According to GGA-PBEsol, a lone Ru atom adsorbed on Cu(100) with both in-plane lattice constants expanded by 1.5% (remark: not checked against measurements) has a lowest hopping diffusion barrier of 0.969 eV and an exchange diffusion barrier with a surface atom of 0.544 eV.

At the RPBE level, a single Ru adatom on Ru(0001) with Ni in a quarter of its top layer (remark: not checked against measurements; the added element's arrangement is assumed) shows a lowest hopping diffusion barrier of 0.903 eV.